Task: estimate the r2SCAN+rVV10 result for the etch step (*Si)3SiF + HF(g) + H2O(g) → (*Si)2SiF2 + *SiH + H2O(g) (HF breaking the Si-Si back bond, with H2O as the proton's relay) on Si(111) capped by a monolayer of H, one on each topmost Si (1.15 nm² cell) (remark: this method missed its lab check on barriers; a lower path may exist; other bonds change too).
Answer: Ea from the adsorbed state 1.84 eV, energy of the transition state relative to the isolated reactants 1.02 eV and barrier for the reverse step, starting from the adsorbed products 1.86 eV

Q: What does RPBE//r2SCAN+rVV10 give for the reaction O-H* + WF6 → O-WF5* + HF (first ligand exchange) on SiO2(101) surface (α-cristobalite) bearing 4.9 OH/nm² as single silanols (1.63 nm² cell) (remark: r2SCAN+rVV10 missed its lab check on barriers)?
A: The Ea from the adsorbed state is 1.29 eV, the apparent activation energy (TS relative to the separated reactants) is 1.50 eV, the ΔE‡_rev (adsorbed products) is 0.87 eV and the overall activation energy, largest rise from any state to a later one, with desorption included is 1.50 eV.